First-principles data

| crystal | space group | system | functional | remark | median free path of the heat carriers [nm] | median phonon group velocity (heat-carrying modes) [km s⁻¹] | thermal-conductivity-weighted median phonon lifetime [ps] |
|---|---|---|---|---|---|---|---|
| Pt2Mo-type Ni₂V | - | at 300 kelvin | r²SCAN | - | 20 | 2.8 | 7.2 |
| Pr₂O₂Te | I4/mmm, tetragonal | at 300 kelvin | r²SCAN | - | 17 | 2.3 | 9.0 |
| NbS₂F₂ | P1̄, triclinic | at 300 kelvin | r²SCAN+rVV10 | - | 75 | 3.6 | 20 |
| Fe-langasite TaFe₃Sr₃Si₂O₁₄ | - | at 300 kelvin | r²SCAN+U | - | 2.9 | 2.0 | 1.7 |
| Ag₂Ba₂SbP | P6̄m2, hexagonal | at 600 kelvin | r²SCAN+rVV10 | These force constants put the top of the spectrum at 240 cm⁻¹, where frozen waves give 228, so the fit is doubtful | 8.3 | 1.8 | 4.7 |
| SnPt₂Se₆ | C2/m, monoclinic | at 600 kelvin | r²SCAN+rVV10 | - | 42 | 2.3 | 16 |
| ZnF3 | R-3c | at 300 K | r²SCAN | - | 12 | 2.8 | 3.9 |
| MoF₃ | R3̄c, rhombohedral | at 300 kelvin | r²SCAN+U | - | 24 | 3.0 | 7.6 |
| Ti₃O | P3̄1c, trigonal | at 600 kelvin | r²SCAN | - | 20 | 4.0 | 5.0 |
| Mo₃WSe₄S₄ | P3m1, trigonal | at 300 kelvin | r²SCAN+rVV10 | - | 140 | 3.2 | 34 |
| CdAs₂ | I4₁22, tetragonal | at 300 kelvin | r²SCAN+rVV10 | - | 65 | 1.9 | 29 |
| AgZn2InS4 | I-42m | at 300 K | r²SCAN | - | 51 | 1.9 | 26 |